Ni2PdO4 (Cmmm) | r2SCAN+U | magnetic moment per atom 0.00 Bohr magnetons per atom
Sc4Ir11B5 (P4/m) | PBE | magnetic moment per atom 0.00 Bohr magnetons per atom
FeO (Cccm) | r2SCAN+U | magnetic moment per atom 0.00 Bohr magnetons per atom
Na2MnTcO4 (P2/m) | r2SCAN+U (remark: the magnetic order is undecided) | magnetic moment per atom 0.00 Bohr magnetons per atom
TlAlS2 (I4/mcm) | r2SCAN+rVV10 | magnetic moment per atom 0.00 Bohr magnetons per atom
BaPt2O4 (C2/m) | r2SCAN+rVV10 | magnetic moment per atom 0.00 Bohr magnetons per atom
Ba(ClO3)2 (Fdd2) | r²SCAN | magnetic moment per atom 0.00 Bohr magnetons per atom
YNi5Si3 (Cmcm) | r²SCAN | magnetic moment per atom 0.00 Bohr magnetons per atom
Ba2Pd15Ag2 (R-3m) | r²SCAN | magnetic moment per atom 0.00 Bohr magnetons per atom
ordered Mg0.25Zn0.75Se (P-43m) | r2SCAN+rVV10 | magnetic moment per atom 0.00 Bohr magnetons per atom
Cs2CrS2 (Ibam) | PBE | magnetic moment per atom 0.00 Bohr magnetons per atom
Na2CrF4 (P21/c) | r2SCAN+rVV10 | magnetic moment per atom 0.57 Bohr magnetons per atom